Computed values

* TiNb2CN2 [I4/mmm]: rev-vdW-DF2 density of states within about 0.2 eV of the Fermi energy 0.357 states/eV per atom
* NbVCu8 [Cmmm]: WC density of states within about 0.2 eV of the Fermi energy 0.564 states/eV per atom